First-principles data

[PET-OMat-S (machine-learned potential)] monoclinic Ba₃SrCa₂S₆ (space group Cm, no. 8): formation energy per atom = -2.08 eV per atom
[GGA-PBEsol] trigonal GaAl₂As₃ (space group P3m1, no. 156), +0.8% biaxial strain in the (11-20) plane (remark: without LO-TO splitting): highest-frequency Γ mode without LO–TO splitting = 364 1/cm
[vdW-DF2] hexagonal La₂GaZn₂Ge (space group P6̄m2, no. 187): N(E) within ~0.2 eV of EF = 1.013 states/eV per atom
[HSEsol+SOC] monoclinic ordered CuAl₀.₅Ga₀.₅SeTe (space group C2, no. 5): electron effective mass m* = 0.14 m_e